Calculated properties

With ωB97X-D3(BJ), we obtain for the transition state for the gas-phase protolysis reaction WCl5 + HCOOH → W(HCOO)Cl4 + HCl (doublet path) a distance between the H and Cl atoms of the bond being made of 1.29 angstrom and a Mayer bond order between the bond-forming H and Cl atoms of 0.94.
Calculations on the reactant complex of the gas-phase silylation MoCl4 + SiH4 → Mo(SiH3)Cl3 + HCl (triplet) with ωB97X-D3(BJ) yield a H-Cl bond distance (bond that forms during the reaction) of 2.63 angstrom and a H-Cl Mayer bond order (bond formed by the reaction) of 0.00.
Calculations on the AlCl3···H2O2 precursor complex on the gas-phase protolysis pathway to Al(OOH)Cl2 + HCl (singlet) with ωB97X-D3(BJ) yield a H-Cl bond distance (bond that forms during the reaction) of 2.26 angstrom and a H-Cl Mayer bond order (bond formed by the reaction) of 0.09.
Calculations on the gas-phase addition MoO2(acac)2 + HCl → MoO(acac)2(OH)Cl (acac: acetylacetonate) with ωB97X-D3(BJ) yield a H–Cl distance in the product (broken bond) of 3.81 angstrom, a product Mayer bond order for the broken hydrogen–chlorine bond of 0.00, a newly formed Mo–Cl bond distance in the product of 2.31 angstrom, a Mo–Cl Mayer bond order in the product (new bond) of 1.04, a newly formed H–O bond distance in the product of 1.02 angstrom and a H–O Mayer bond order in the product (new bond) of 0.83.